{"compound": "tetragonal Al4Au8Y", "space_group": "I4/mmm", "method": "r2SCAN", "majority-minus-minority spin polarisation of the current [%]": 0.00, "lowest Drude plasma frequency in any crystal direction [eV]": 4.62, "free-carrier plasma frequency along the direction where it is highest [eV]": 5.92, "resistivity scaling figure of merit ρ0 × λ [10⁻¹⁶ Ω m²]": 14.3, "ρ × λ (best axis) [10⁻¹⁶ Ω m²]": 11.1, "(ρλ)_max (worst axis) [10⁻¹⁶ Ω m²]": 16.8}
{"compound": "Sc4Zn3In", "space_group": "R-3m", "method": "r2SCAN", "calculated VBM–CBM gap [eV]": 0.0}
{"compound": "monoclinic GaNa2KS3", "space_group": "P21/c", "method": "r2SCAN", "electronic dielectric constant": 3.53, "lowest zone-center optical phonon frequency [cm⁻¹]": 52, "highest zone-centre vibrational frequency including the LO shift [cm⁻¹]": 409, "average frequency of the IR-active modes [cm⁻¹]": 144}
{"compound": "spinel Sc2CdSe4", "method": "derived from AMSET without the carriers' screening of phonons (r2SCAN's bands fitted to HSE06's, with spin-orbit coupling), and from the phonons' Boltzmann equation (r2SCAN+rVV10)", "ZT_max (p-type, T = 600 K, κph scaled from 300 K)": 0.167}